The point defect Sc_Zr in monoclinic ZrO2 (P21/c) (charge 0, spin 1/2, about C1 symmetry, nucleus: Zr with 7 O at 2.04 to 2.24 Å, 2.17 Å from the atom with the most spin) was studied in r2SCAN on HSE06 geometries (remark: a lower, rearranged state exists), where its quadrupole interaction constant eQV_zz/h for zirconium-91 equals 8.57 MHz and its spin-up minus spin-down electron count in the atom's Voronoi cell equals -0.015 electrons.

Within HISS + one-dimensional multiphonon theory with HSE06 coupling, the point defect Ru_Zn in wurtzite ZnO (P63mc) (spin-polarized, total moment 4 μB at charge state +2 and 5 μB at charge state +1, not the lowest-energy structure but a metastable one at charge state +2) (remark: a lower electronic state was found; one vibration describes it poorly; other routes probably dominate; near or past the s-wave limit, so it only shows fast capture; such values missed their lab check badly, and real capture can be far faster) is found to have a direct MPE electron capture cross section at 300 K (initial charge +2) of 1.7e-13 cm².

the reaction of TaHBr4 with H2 to form TaH2Br3 and HBr in the gas phase was studied in ωB97X-D3(BJ), where its ΔS‡(298 K, 1 bar) relative to separated reactants on the singlet surface equals -104.5 J/(mol K) and its ZPVE term in the enthalpy barrier for the singlet channel with respect to infinitely separated reactants equals 7.4 kJ mol⁻¹.

Within ωB97M-V/C-PCM//B3LYP-D4, the SiH(GeH3)2-GeH3 + H2SO5 reaction in water (Si–Ge bond oxidation, cluster model of SiGe) (one-step oxidation by 1 molar preassociated etchant with 3 added explicit waters) (remark: this method missed its lab check) is found to have a Gibbs free energy of association of the separated reactants into the reactant complex at 25 °C of 38.2 kJ mol⁻¹, a Gibbs energy of the transition state relative to the separated reactants (Si-O forms, Ge-O forms, Si-Ge breaks, O-O breaks and 2 H transfers, 25 °C) of 163.6 kJ mol⁻¹ and a Gibbs free energy of the product complex relative to the separated reactants at 25 °C of -378.0 kJ mol⁻¹.

the gas-phase ligand exchange SiH3OCH3 + BH3 → SiH4 + BH2OCH3 was studied in PW6B95-D3(BJ)//ωB97X-D3(BJ) (remark: not checked against measurements), where its H(TS) − H(separated reactants) at 298 K on the singlet (S = 0) surface equals -18.4 kJ mol⁻¹.

the ligand exchange Zr(N(CH3)2)4 + SiH2Cl2 → Zr(N(CH3)2)3Cl + SiH2ClN(CH3)2 in the gas phase was studied in PBE0-D3(BJ)//ωB97X-D3(BJ) (remark: not checked against measurements), where its molar reaction enthalpy Δ_rH at T = 298 K equals -98.2 kJ mol⁻¹.

Ga,F-codoped monoclinic Hf0.5Zr0.5O2 (P21/c) with Ga on 3.12% of cation sites and F on 1.56% of anion sites (relaxed lattice parameters and positions (zero stress), one Zr16Hf15GaO63F SQS, no configurational averaging) was studied in r2SCAN+rVV10, where its crystal density equals 7.840 g/cm^3 and its effective polar optical phonon frequency equals 347 cm-1.

ZnCl2 adsorbed on the W(110) surface was studied in rev-vdW-DF2 (remark: some starts fell apart, so it may be short-lived), where its ΔZPE of adsorption equals 0 eV, its q_Bader(ads) equals -0.67 e, its work function change upon adsorption at one adsorbate per 1.14 nm² equals 0.06 eV and its maximum harmonic vibrational wavenumber of the adsorbate equals 254 cm-1.